Calculated properties

## BaZr(BO₃)₂ (barium zirconium borate) in R3̄c, #167
DFT-r2SCAN results
B_0: 98 GPa

## Au4 Cr1 in I4/m, #87
r2SCAN+rVV10 results
B_0: 155 GPa

## Hf2 N3 Ti2 in C2/m, #12
DFT-r2SCAN results
B_0: 232 GPa

## Cu1 S2 Sc1 in P3m1, #156
DFT-PBEsol results
B_0: 97 GPa